Computed values

1. HfAl8 (I4/mmm): LDA+SOC density of states within about 0.2 eV of the Fermi level 0.464 states/eV per atom
2. ZnHg₂PbS₄ (R3m): DFT (PBEsol) calculated band gap 0.45 eV
3. HfIn₂CdO₆ (P6̄m2): DFT (PBEsol) density of states within about 0.2 eV of the Fermi level 0.110 states/eV per atom
4. Al₅RhNi₂ (P2): r2SCAN meta-GGA calculated band gap 0.00 eV
5. V2CTe (P63/mmc): DFT-LDA calculated band gap 0.00 eV
6. CoW₄Nb₅ (P4/mmm), -1.5% biaxial strain in the (100) plane: r2SCAN meta-GGA (remark: not the ground state; doubtful) lattice constant c 15.62 Å, density 13.00 g/cm³, mean distance to the nearest neighbour 2.745 Å, shortest distance from W to its first shell of neighbours 2.750 Å, longest distance from W to its first shell of neighbours 3.257 Å, strain normal to the (100) plane 1.476 %
7. Zn₃AsCl₂Br (Pm): MACE-MPA-0 (machine-learned potential) lowest optical phonon at the zone centre (negative if imaginary) 37.58 cm⁻¹
8. In₄PAsSb₂ (Aem2), at 1.5 GPa: HSE06 hybrid DFT calculated smallest direct gap 0.488 eV